Simulation summary

| Compound | Symmetry | System | Method | Remark | Result |
|---|---|---|---|---|---|
| W | - | interstitial H atom (H(i)), in the lowest form on its migration path | RPBE | the same calculation in PBEsol missed its lab check | minimum principal component of the elastic dipole tensor (positive = expansive) 4.9 eV; P_2, elastic dipole tensor eigenvalue with P_1 ≤ P_2 ≤ P_3 (positive for expansion) 5.1 eV; largest eigenvalue of the defect force-dipole tensor (positive when the defect expands the lattice) 5.1 eV |
| the reaction CH2NH* → CHNH* + H* on Ru(0001) | - | - | RPBE//rev-vdW-DF2 | not checked against measurements | reaction energy for separately adsorbed reactants and products -0.40 eV |
| an isolated pair of neutral Cr and Os atoms | - | lowest electronic state found | scalar-relativistic r2SCAN | - | HOMO eigenvalue at an interatomic distance of 0.7 Å -4.45 eV; HOMO eigenvalue at an interatomic distance of 0.8 Å -4.18 eV; HOMO eigenvalue at an interatomic distance of 0.9 Å -4.19 eV; HOMO eigenvalue at an interatomic distance of 1 Å -4.20 eV; HOMO eigenvalue at an interatomic distance of 1.1 Å -3.38 eV; HOMO eigenvalue at an interatomic distance of 1.2 Å -3.44 eV |
| In2O3 in the amorphous state | - | O atom (neighbours In at 1.99 Å (which has 5 O), In at 2.06 Å (6 O), In at 2.11 Å (6 O)), defect-free, quenched sample 3, 1 eV broadening, energy scale calibrated to ZnO's measured peak | r2SCAN with a full core hole | not checked against measurements; a learned potential made the glass | X-ray absorption cross-section σ at O K-edge peak 1 of 3 0.96 Mb; X-ray absorption cross-section σ at the 2nd of 3 O K-edge peaks 0.84 Mb; oxygen K-edge X-ray absorption cross section at peak 3 of 3 0.39 Mb |
| SiH3CH3 adsorbed on δ-Ni2Si(100) (b < a < c setting) with Ni termination | - | - | RPBE//rev-vdW-DF2 | the same calculation in rev-vdW-DF2 missed its lab check on binding energies | free energy of adsorption with harmonic vibrational contributions at 200 °C and 10 Pa 0.15 eV; free energy of adsorption with harmonic vibrational contributions at 300 °C and 10 Pa 0.39 eV; free energy of adsorption with harmonic vibrational contributions at 400 °C and 10 Pa 0.63 eV |
| bare Si(001)-2×1 surface with one As atom buried just below the reaction site | - | reaction AsH3(g) → AsH2* + H* (dissociative adsorption) at the two atoms of one dimer (bare Si and bare Si), 2.36 nm² cell | r2SCAN+rVV10 | this method missed its lab check on barriers | activation energy with respect to the adsorbed reactant 0.64 eV; relative energy of the transition state (zero = separated reactants) -0.32 eV; reverse activation barrier E_a(rev) 2.01 eV |
| (100)-(2×1) Si0.5Ge0.5 with one Cl on each dimer atom | - | etch step (*Ge)2GeCl2 → the surface without it + GeCl2(g) (GeCl2 leaving; once the site has reacted with 1 Cl2), at a site where one Ge atom starts bonded to Cl at 2.14, Cl at 2.25, Ge at 2.43, Ge at 2.53 Å, 1.22 nm² cell | rev-vdW-DF2//r2SCAN+rVV10 | not checked against measurements; includes the strain of a crowded layer; one random arrangement of the alloy | energy change of the surface reaction up to the adsorbed products, without desorption -0.04 eV |
| Mo thermal ALD on Mo(110) with a Mo(toluene)2–N2O pulse sequence | - | doses: 10 Pa for 2 s then 100 Pa for 10 s, with 5 s purges | a mean-field microkinetic model on r2SCAN+rVV10//rev-vdW-DF2 (worse than guessing on published processes) | this model missed its lab check; depends on steps whose barriers are unknown; the model has no sink for the precursor's carbon, so any that stays limits growth; saturation is unsure, as dense layers rebuild the surface; self-limited growth | net Mo growth per cycle at 400 °C 1.1 atoms/nm² |
| otherwise H-covered Si(111) | - | band of the antisymmetric Si-Cl stretch of Cl bonded to Si (one mode per cell) at the reacting site after the step SiH2Cl2(g) → SiHCl2* + H* (at two neighbouring top atoms (bare Si and bare Si)), 1.2 nm² cell | DFT-PBEsol | the product may have lower forms | ⟨d⟩ of the stretching bonds 2.061 Å |
| amorphous Si3N4 with surface densities of 4.3 NH2 and 4.3 NH per nm² | - | reaction N-H* + Hf(MeCp)2Me2 → N-Hf(MeCp)2Me* + CH4 (Hf(MeCp)2Me2 = dimethylbis(methylcyclopentadienyl)hafnium) at a full inhibitor layer of acetic acid (bound by AcOH + NH2* → C2H3O2* + NH3; 4.3 per nm²), less one molecule per cell,, 1.16 nm² cell | HSE06-D3(BJ)//r2SCAN+rVV10 | not checked against measurements; crowded by its periodic images; its edge-sharing tetrahedra may be unusually reactive; one patch of a glass that a learned potential made; the slab has a lower form | energy barrier with respect to the adsorbed state 1.93 eV |
| monoclinic ZrO2 | P21/c | Te on O's site, on the O site with 4 Zr neighbours at a mean 2.21 Å, net spin 1 μB at charge +3 and 0 μB at charge +2, in a metastable form at charge +2 | DFT-r2SCAN | it has rearranged away from the named sites; one charge is never the lowest (negative U); the host also self-traps holes; such values missed their lab check | full width at half maximum of the emission band at 0 K for hole capture at charge +2 0.47 eV |
| gas-phase H2 activation by RhCl(CO) through oxidative addition to yield RhH2Cl(CO) | - | - | ωB97X-D3(BJ) | - | change in entropy from reactants to products at 298 K and 1 bar -115.1 J/(mol K); zero-point energy difference (products minus reactants) 16.8 kJ mol⁻¹ |
| Te-doped rutile TiO2 (1 Te replacing Ti in 8 formula units) | - | stress-free, space group C2/m, the ideal rutile cell's axes a ≤ b, single domain at 0 K and fixed strain | DFT (LDA) | the same calculation in r2SCAN+rVV10 missed its lab check; functionals disagree over twofold along one direction; functionals disagree on whether it's polar; the gap is narrow, which makes responses unsure; undoped rutile TiO2 comes out much too soft | minimum principal static relative permittivity 110; intermediate principal static relative permittivity 253; largest principal static dielectric constant 429 |
| free-standing (100) slab of tetragonal (P42/nmc) HfO2 with 8 cation layers | - | indexed on a 3.6 × 3.6 × 5.2 Å cell, with 1 × (3 O replaced by 2 N) on each face per 37 Å² cell | r2SCAN+rVV10 | not checked against measurements; it may have no barrier to the lower form; only metastable | surface energy per unit area (mean of both faces, relative to the crystal and free NH3 and H2O at 0 K) 3.91 J m⁻²; relative energy ΔE with the bulk m-phase (P21/c) and isolated NH3 and H2O at 0 K as reference states 1248.7 meV per cation; relative energy (vs. this slab's lowest-energy structure found) 26 meV per cation; absolute value of the vacuum-level discontinuity across the film 0.00 eV |
| the reaction Ti(CH3)Cl3* + H* → Ti(CH3)Cl2* + HCl* on Si-terminated C54-TiSi2(111) | - | - | RPBE//rev-vdW-DF2 | this method puts whole depositions too far uphill; a pose that displaces a surface atom is lower | reaction energy for separately adsorbed reactants and products 1.34 eV |
| monoclinic (P21/c) HfO2 with Y on 3.12% of the cation sites and Ta on 3.12% of the cation sites | - | stress-free, one quasi-random Hf30YTaO64 cell | DFT-PBEsol | not checked against measurements | smallest pseudocubic lattice constant 5.104 Å; intermediate edge length of the pseudocubic cell 5.179 Å; longest pseudocubic lattice parameter 5.275 Å |
| a parallel bilayer of SnSe2 in AbC BcA stacking | - | sites lettered from the bottom, anions in capitals | rev-vdW-DF2 | not checked against measurements | interlayer shear mode of rigid layers 11.8 cm-1; layer-breathing mode (LBM) frequency for rigid layers 25.2 cm-1 |
| reaction CHNH* → HCN* + H* on Si-terminated ZrSi2(021) (axes c < a < b) | - | - | harmonic transition-state theory on rev-vdW-DF2 | this method missed its lab check on barriers | log10(k_f/s⁻¹) at 200 °C 2.3; log10(k_f/s⁻¹) at 300 °C 4.1; log10(k_f/s⁻¹) at 400 °C 5.4; log10 k_b (s⁻¹ per site, unit coverages) at 300 °C 2.4 |
| gas-phase reaction Bi(OMe)3 → Bi(OMe)2 + OMe | - | - | PBE0-D3(BJ) | not checked against measurements | enthalpy of bond dissociation at 298 K 255.8 kJ mol⁻¹; ΔS(298 K, 1 bar) for the reaction 183 J/(mol K) |
| GaF3 + AlH(CH3)2 → GaHF2 + Al(CH3)2F (gas-phase ligand exchange) | - | - | PW6B95-D3(BJ)//ωB97X-D3(BJ) | not checked against measurements | heat of reaction ΔH at 298 K -144.6 kJ mol⁻¹ |
| the second transition state in the aqueous cleavage of the Hf-O bond of Hf(OH)3-OSi(OH)3 (a cluster model of a silicate of Hf) by HF | - | 3 further explicit waters, etchant at 1 mol/L, a path on which the metal first binds the new group; at this point: 2 H transfers | B3LYP-D4/C-PCM | - | distance between the central Hf and the leaving O 2.199 Å; imaginary-mode frequency ν_i (magnitude) 641 cm-1 |
| multilayer WS2 with 4 layers ordered AbA, BcB, AbA, BaB from the bottom up | - | sites lettered from the bottom, anions in capitals | DFT (LDA) | not checked against measurements; the LDA lacks long-range dispersion | binding energy per interface between layers 12.30 meV/Å^2 |
| the reaction Rh(cyclo[C(CHCH3)CHCHCHCH])(chd)* → Rh(chd)* + cyclo[C(CHCH3)CHCHCHCH]* on Rh(111) | - | chd: 1,3-cyclohexadiene | r2SCAN+rVV10//rev-vdW-DF2 | the same calculation in rev-vdW-DF2 missed its lab check; the barrier may be far too high, as the path may not begin at the reactant's lowest pose; the saddle is mainly another motion than the bond's breaking; the slab's lower magnetic state isn't used | E_TS − E_IS, with the adsorbed reactant as initial state 0.64 eV |
| wurtzite-type AlN with indium substituted on 8.33% and yttrium on 8.33% of the cation sites | - | stress-free, one quasi-random Al40In4Y4N48 cell | DFT (LDA) | - | piezoelectrically stiffened longitudinal sound velocity along the c axis 9.28 km/s |